According to r2SCAN on r2SCAN+rVV10 geometries, a surface Cu atom (bonded to 9 Cu, and to C of the adsorbate; 0.1 Å above the adsorbate-free surface's top heavy atom) beside intact adsorbed (1,3-cyclohexadiene)(methylcyclopentadienyl)iridium on uncovered (111) face of copper (areal coverage of 0.67 per square nanometer) (remark: partly dissociated, with a bond stretched by over 18%) has a ground-state q$_{Bader}$(Cu) of 0.11 e and a Bader charge on Cu in the core-hole state, including the charge of the hole of 0.60 e.